DFT results

## Rh2Sn6Ge (Pmmn)
r2SCAN meta-GGA results
magnetic moment: 0.0 μB per atom